| Compound | Case | Theory | Remark | Lower limit of log10 of the uptake rate on oxidised W over that on SiO2 (150 °C) | Lower limit of log10 of the uptake rate on oxidised W over that on SiO2 (250 °C) | Lower limit of log10 of the uptake rate on oxidised W over that on SiO2 (350 °C) | Upper limit of log10 of the uptake rate on oxidised W over that on SiO2 (150 °C) | Upper limit of log10 of the uptake rate on oxidised W over that on SiO2 (250 °C) | Upper limit of log10 of the uptake rate on oxidised W over that on SiO2 (350 °C) |
|---|---|---|---|---|---|---|---|---|---|
| non-crystalline WO₃ bearing 4.1 surface OH per nm² to mimic the native oxide of W metal in comparison with non-crystalline SiO₂ bearing 4.1 surface OH per nm² | initial uptake of tricarbonyl(trimethylenemethane)ruthenium after the inhibitor butylphosphonic acid (100 Pa; a full layer wherever it stays), at 10 Pa precursor | transition-state theory on r²SCAN+rVV10 (no better than guessing on published processes) | this method missed its lab check on sticking probabilities; first steps on ideal surfaces, not a film's selectivity; one patch of a glass that a learned potential made; the limits are for a further step that takes 1 s or no time; the reference surface relaxed to a lower form; the slab has a lower form; this approach missed its lab check on selectivity; uptake on SiO2 may be too high; uptake on oxidised W is rough | 12.7 | 7.9 | 4.7 | 14.9 | 12.2 | 10.3 |